First-principles data

1. GaAl2Sb3 [P3m1]: DFT-PBEsol modulus of rigidity (Hill average) 29.40 GPa, VRH Young's modulus 74.63 GPa, C11 97.34 GPa, C12 36.79 GPa, C13 25.86 GPa
2. Co2PdNi4 [I4mm]: MACE-MPA-0 (machine-learned potential) modulus of rigidity (Hill average) 99.46 GPa, VRH Young's modulus 257.2 GPa, C11 353.2 GPa, C12 98.83 GPa, C13 166.4 GPa, C33 294.9 GPa
3. CaScSb₂ (calcium scandium antimonide) [I4/mmm, #139]: PET-OMAD-S (machine-learned potential) modulus of rigidity (Hill average) 25.29 GPa, VRH Young's modulus 62.62 GPa, C11 72.86 GPa, C12 30.77 GPa, C13 23.03 GPa, C33 61.63 GPa
4. intermetallic Ta₇Cu₆ [R-3m, #166]: ADP (force field) modulus of rigidity (Hill average) 38.55 GPa, VRH Young's modulus 108.4 GPa, C11 234.8 GPa, C12 143.1 GPa, C13 151.9 GPa, C33 448.8 GPa
5. LaY₃Si₄ (lanthanum yttrium silicide) [Cm, #8], Cm order with 44% unlike pairs: PET-OMAD-S (machine-learned potential) modulus of rigidity (Hill average) 52.28 GPa, VRH Young's modulus 128.6 GPa, highest Gamma-point phonon wavenumber of the calculated cell 370.9 1/cm, relative energy taking the Amm2 atomic ordering with 39% unlike-species pairs as zero -9.051 meV atom⁻¹, Poisson's ratio from the Hill-averaged bulk and shear moduli 0.230, longitudinal sound velocity vl (polycrystalline) 5.525 km/s
6. Ca₂Ag₂Bi₂Se₃S₃ [Pm, #6]: MACE-MPA-0 (machine-learned potential) modulus of rigidity (Hill average) 16.89 GPa, VRH Young's modulus 44.43 GPa, Poisson's ratio from the Hill-averaged bulk and shear moduli 0.315, longitudinal sound velocity vl (polycrystalline) 3.382 km/s, transverse acoustic velocity vT in polycrystalline form 1.756 km/s, elastic Debye temperature θD 196.4 K
7. intermetallic Co₇Ni₃ [C2/m, #12]: MACE-MPA-0 (machine-learned potential) modulus of rigidity (Hill average) 115.3 GPa, VRH Young's modulus 294.2 GPa, Poisson's ratio from the Hill-averaged bulk and shear moduli 0.276, longitudinal sound velocity vl (polycrystalline) 6.458 km/s, transverse acoustic velocity vT in polycrystalline form 3.594 km/s, elastic Debye temperature θD 536.6 K
8. SrBiFeSnO₆ [R3, #146]: DFT-r2SCAN (remark: not the ground state) modulus of rigidity (Hill average) 67.01 GPa, VRH Young's modulus 173.8 GPa, C11 253.9 GPa, C12 129.4 GPa, C13 79.01 GPa, C33 214.7 GPa
9. intermetallic TiCo₄Cu [F-43m, #216]: MACE-MPA-0 (machine-learned potential) modulus of rigidity (Hill average) 75.23 GPa, VRH Young's modulus 199.9 GPa, C11 271.7 GPa, C12 155.3 GPa, C44 89.31 GPa, Poisson's ratio from the Hill-averaged bulk and shear moduli 0.328
10. intermetallic Sr₂PtPdPb₄ [Amm2, #38]: PET-MAD-S 1.6 (machine-learned potential) modulus of rigidity (Hill average) 15.25 GPa, VRH Young's modulus 40.98 GPa, Poisson's ratio from the Hill-averaged bulk and shear moduli 0.344, longitudinal sound velocity vl (polycrystalline) 2.530 km/s, transverse acoustic velocity vT in polycrystalline form 1.235 km/s, elastic Debye temperature θD 137.5 K
11. RuPdSb (ruthenium palladium antimonide) [F-43m, #216]: PET-OMat-S (machine-learned potential) modulus of rigidity (Hill average) 44.98 GPa, VRH Young's modulus 122.6 GPa, C11 213.9 GPa, C12 116.1 GPa, C44 42.52 GPa, Poisson's ratio from the Hill-averaged bulk and shear moduli 0.363
12. K₂CdZnF₆ (potassium cadmium zinc fluoride) [Fm-3m, #225]: DFT-PBEsol modulus of rigidity (Hill average) 26.35 GPa, VRH Young's modulus 70.41 GPa, C11 130.6 GPa, C12 42.23 GPa, C44 18.38 GPa